Calculations on the gas-phase reaction MoO2(acac)2 + SiH(NH2)3 → MoH(O)2(acac) + Si(NH2)3(OC(CH3)(CHC(O)(CH3))) (second reactant: a molecular model of a hydride on nitride; surface modeled: silicon nitride; acac: acetylacetonate) with ωB97X-D3(BJ) yield a d(Mo-O) for the reacting bond of reactant 1 of 2.00 Å, a Mayer bond order of the first reactant's reacting molybdenum–oxygen bond of 0.95, a first reactant's Hirshfeld charge on molybdenum of 0.93 e, a r(Si-H) for the reacting bond of reactant 2 of 1.49 Å, a Mayer bond order (MBO) of the reactive Si–H bond in the second reactant of 0.95 and a Hirshfeld (stockholder) charge of silicon in the second reactant of 0.42 e.